PBEsol predicts that Sc<sub>2</sub>AlRu in #123 (remark: doubtful: the cell and its end members may not have kept one structure) has a ΔH<sub>mix</sub> relative to ScRu (Pm-3m) and ScAl (Pm-3m) of -31.97 meV per atom.